First-principles data

(10-11)-oriented SrAs2O6 surface [P-31m], outermost layer 2 O, subsurface As by r²SCAN => specific surface energy 0.7 J m⁻²
ordered Mg0.5Zn0.5Se [R3m], Nd at the Zn position by r2SCAN+rVV10 with HSE06 band edges (remark: 4f levels left out) => donor level (+/0) above E_v 2.73 eV, donor level (+/0) below E_c 0.04 eV
(110)-oriented CoV2S4 surface [C2/m], outermost layer S, subsurface V by r²SCAN => displacement of surface sulfur atoms away from the middle of the slab 0.14 Å
tetragonal lanthanum vanadate, Cl at the O position, under the most favorable growth conditions for the defect by r2SCAN with HSE06 band edges => ΔH_f (E_F = E_VBM + E_g/2) 1.03 eV